[r2SCAN+U] Ba3Np2VO9 (space group Cc): mean atomic volume = 15.4 Å^3/atom
[DFT (r2SCAN)] Mn2Pd8S (space group P4/mmm): mean atomic volume = 15.0 Å^3/atom
[DFT (r2SCAN)] Ta6VPd (space group I4/mmm): mean atomic volume = 17.1 Å^3/atom
[r2SCAN+rVV10] Ag3P2S8 (space group P-3m1): mean atomic volume = 24.6 Å^3/atom